First-principles data

CdHgSb2As2 (space group Pm)
functional: hybrid DFT (HSE06)
remark: doubtful: it includes the strain energy of another functional's geometry
mixing energy relative to HgSbAs and CdSbAs in the R3m structure: 13.29 meV atom⁻¹